We ran LAK ΔSCF on r2SCAN geometries on an In atom (with a share of the trapped electrons; neighbours O at 2.14, 2.20, 2.30 and 2.36 Å; nearest metal In at 2.93 Å; 2.85 Å from the defect) at interstitial H (charge -1; as a hydroxyl; nearest metals Ga at 2.5 Å, In at 2.7 Å, In at 2.9 Å, In at 2.9 Å and Zn at 3.0 Å) in amorphous InGaZnO4 (remark: not checked against measurements; a learned potential made the glass; it may ionize in a larger cell; metals trap two of the electrons, and in HSE06 such forms are almost never as stable as charge +1; includes a lasting rearrangement of the glass; without the cell's charged background, about 0.2 eV higher per unit of positive charge) and found that its core-level In 3d binding-energy shift (relative to its element's mean in the defect-free film) is -0.70 eV.